{"compound": "Heusler VNi2Al", "system": "point defect Fe_Ni, 1 in every 16 substituted", "method": "DFT (PBEsol)", "substitution energy [eV]": 0.1}